a-HfO2 (6.7 OH/nm²), N atom (in a molecule with no bond to the surface; bonded to H and 2 Si; accepting an H bond from O, donating an H bond to O) of intact adsorbed SiMe3(NHSiMe3), coverage 0.84 per nm² | r2SCAN+rVV10 (remark: one small patch, and a learned potential made the glass) | length of the N–H bond: 1.02 Å | length of the N–Si bond: 1.75 Å | accepted H-bond length (H···acceptor, O donor): 1.88 Å | H-bond distance between its own H and the accepting O atom: 2.29 Å | Δz above the uppermost heavy atom of the adsorbate-free surface: 0.7 Å
F-43m ZnSe containing 3.4×10²⁰ cm⁻³ of Al_Zn defects (1.56% of Zn sites), periodic array of neutral dopants, at the undoped r2SCAN lattice, no spin-orbit coupling | DFT (r2SCAN) (remark: not checked against measurements) | dopant scattering strength for electrons 0.94 eV from the band edge at scattering vector 0.48 Å⁻¹, as rms matrix element times cell volume: 82 eV Å³